crystal	space group	system	measured	method	remark	result
platinum monosulfide	P42/mmc, tetragonal	-	optical gap = 0.8 eV (tetragonal, B17, polycrystal)	HSE06 hybrid DFT	-	calculated widest gap near the Fermi level 1.659 eV; calculated gap between filled and empty levels 1.659 eV
Mo2TiZrSi4	Pmm2, orthorhombic	neutral V_{Ti} center, 32 atoms/cell	-	r2SCAN meta-GGA	-	mean outward shift of the defect site's first shell of neighbours -0.041 Å; largest shift of a host atom 0.335 Å
Cu2Ni3Co	P4mm, tetragonal	(110) slab, 7.0 Å thick	-	HSE06 hybrid DFT	-	calculated band gap 0.00 eV
Ni2Ru2Mo	I4mm, tetragonal	Pb_{Mo} center, substituted fraction x = 1/5	-	HSE06 hybrid DFT	-	substitution energy 1.42 eV
Sn5GaMg4	P4/mmm, tetragonal	-	-	PET-OMat-S (machine-learned potential)	-	elastic constant C44 7.82 GPa; Poisson's ratio (Hill average) 0.394; longitudinal speed of sound in a polycrystal 3.358 km/s; transverse speed of sound in a polycrystal 1.404 km/s; elastic Debye temperature 163.7 K
B1 scandium monosulphide	-	Bi_{Sc} center, substituted fraction x = 1/27	-	r2SCAN meta-GGA	doubtful	substitution energy 5.14 eV
AlZr3N2	P63/mmc, hexagonal	Hf_{Zr} center (6-fold site), substituted fraction x = 1/24	-	optPBE-vdW	-	density of states within about 0.4 eV of the Fermi level 0.450 states/eV per atom
molybdenum monophosphide	-	(110) surface slab, thickness t ≈ 8 Å	-	DFT-LDA	-	density of states within about 0.2 eV of the Fermi level 0.819 states/eV per atom